Calculated properties

Crystal, Symmetry, System, Theory, Remark, Surface energy [J/m2]
LaN2, C2/c, (111) slab, r2SCAN, -, 0.80
Ba24NiZr5O36, P-3, "(10-10) slab, no spin", r2SCAN, -, 0.81
Ag2ZnSnS4, Pc, (011) surface, r2SCAN, -, 0.30
Ba17CdCr12S36, P1, (011) slab, r2SCAN, may be polar, 0.65